Formula, Space group, System, Theory, Remark, Result
decomposition of adsorbed Ni(CH3CH(CH2)NCHCHNCH(CH3)CH3) to an adsorbed Ni atom and adsorbed CH3CH(CH2)NCHCHNCH(CH3)CH3 on the Al-terminated (100) surface of NiAl, -, -, harmonic transition-state theory on r2SCAN+rVV10//rev-vdW-DF2, the same calculation in rev-vdW-DF2 missed its lab check on barriers, lg(k_fwd/s⁻¹) at 200 °C 0.7; lg(k_fwd/s⁻¹) at 300 °C 2.8; lg(k_fwd/s⁻¹) at 400 °C 4.3; base-10 logarithm of the per-site reverse rate constant in s⁻¹ at 300 °C and unit coverages 1.9
clean InP(110) surface after uptake of 5.4 I atoms/nm², -, 1.47 nm² surface cell, r2SCAN+rVV10, "a rebuilt layer, which a real surface needn't reach", number of back bonds broken in the simulation cell 8
GaAs, F-43m, "ordered alloy with Mn on 1 of 8 Ga sites, neutral Ga7MnAs8 cell of symmetry F-43m, in shear on (111) along [11-2], other stresses relaxed", r2SCAN, -, shear component of the Cauchy stress at an imposed shear strain of 35.9% 5.37 GPa; shear component of the Cauchy stress at an imposed shear strain of 36.8% 5.21 GPa; shear component of the Cauchy stress at an imposed shear strain of 38.5% 5.09 GPa
O-deficient site (V_O) with added S close to the a-SiO2/a-InGaZnO4 interface, -, "d_int = 5.6 Å (in a-SiO2, from interface #1)", HSE06, one site in one model; includes a wider rearrangement of the stack; this method missed its lab check, (+2/+1) charge transition level above the VBM of amorphous InGaZnO4 1.16 eV
wurtzite-structure Zn0.67Mg0.33O with 12.5% cation-site occupancy by indium and 6.25% charge-compensating metal-site vacancies, -, "no applied stress, one SQS realization with cell contents Zn23Mg16In6O48", r2SCAN+rVV10, -, ECN of O 3.8; average length of bonds to O 1.989 Å
amorphous In-Ga-Zn oxide (In:Ga:Zn = 2:3:1), -, "O atom (bonded to 3 Ga; 3.47 Å from the defect) at interstitial H (charge +1; as a hydroxyl; nearest metals Ga at 2.4 Å, Ga at 2.5 Å, In at 2.7 Å, Ga at 2.9 Å and Ga at 3.0 Å)", LAK on r2SCAN geometries, such values missed their lab check; a learned potential made the glass, C_Q(¹⁷O) 3.76 MHz
"(In, Gd)-codoped w-AlN with In on 8.33% and Gd on 8.33% of cation sites", -, "0 GPa, one Al40In4Gd4N48 quasirandom supercell, lowest of the unconstrained ferroelectric switching paths found, 48 formula units", HSE06 on r2SCAN+rVV10 geometries, 4f levels left out, calculated band gap (at the transition state) 3.95 eV
non-crystalline Ga-Zn oxide of metal composition Ga:Zn = 2:1, -, "O atom (neighbours Ga at 1.82 Å (which has 4 O), Ga at 1.83 Å (4 O), Zn at 2.02 Å (4 O); 2.28 Å from the defect) at an O vacancy (charge +2; the missing O was bonded to 3 Ga; nearest metals Ga at 2.3 Å, Ga at 2.4 Å, Ga at 2.7 Å, Zn at 2.9 Å and Ga at 3.1 Å), spectral broadening 1 eV, measured ZnO peak used as the energy calibration standard", r2SCAN with half a core hole, such values missed their lab check; a learned potential made the glass; includes a lasting rearrangement of the glass, "oxygen K-edge photoabsorption onset (defined by σ reaching 0.25 Mb) 532.78 eV; O K-edge XAS centroid (528–548 eV) 539.28 eV; O K-edge XAS peak position (1st of 2 peaks) 535.9 eV; E_peak (O K-edge XAS, 2nd of 2 peaks) 546.1 eV"
non-crystalline Ta2O5, -, "reaction Ta-O + HCl → Ta-Cl + H-O of one molecule with one Ta-O bond, at a representative 1.87 Å Ta–O bond, attacked Ta coordinated by 6 O, leaving O by 2 Ta, Ta–O–Ta angle 135°, before adsorption of the molecule", r2SCAN+rVV10, a learned potential made the glass, net Bader charge of the tantalum atom under attack 2.94 e; q_Bader(leaving O) -1.16 e
monolayer H-terminated Ge(111) (one H per top Ge atom) after adsorbing 1.6 HF molecules per nm², -, 1.25 nm² surface cell, RPBE//r2SCAN+rVV10, "a rebuilt layer, which a real surface needn't reach; r2SCAN+rVV10 missed its lab check on level shifts", "change in vacuum level on surface modification, aligned to the potential in the slab interior 0.56 eV"
HfZrO4, Pc, "La–W complex (La(Hf)–W(Hf)), atomically ordered alloy, global-minimum geometry for each charge state q", DD-r2SCAN, not checked against measurements, "trace of the relaxation volume tensor for q = -1, EF at the VBM 12.5 Å^3; relaxation volume in charge state -1 with the Fermi level at the conduction band minimum 10.3 Å^3"
Si, Fd-3m, "interstitial Ar at the Lomer edge dislocation, Burgers vector 1/2⟨110⟩, line along ⟨110⟩, glide plane (001), core structure: 5/7 ring, one defect per 15.4 Å of line", HSE06 on r2SCAN geometries, the same calculation in r2SCAN missed its lab check; the crystal between the cell's cores is strongly sheared, "defect–dislocation binding energy at EF = EV + 0.23 eV, positive for attraction 3.71 eV; defect–dislocation binding energy at EF = EV + 0.93 eV, positive for attraction 3.77 eV"